r²SCAN+rVV10 run on Cmcm HfSi2(021) with an Im-3m Li(110) overlayer, lattice match 3 finished: separation work = 1.97 J m⁻², minimum atom–atom distance between film and substrate = 2.49 Å, ΔΦ (Li relative to HfSi2) = -1.65 eV
r²SCAN+rVV10 run on Pnma Sb2Se3(101) with a F-43m ZnSe(110) overlayer, lattice match 2 finished: separation work = 0.262 J m⁻², minimum atom–atom distance between film and substrate = 2.63 Å, interfacial dipole = 0.531 eV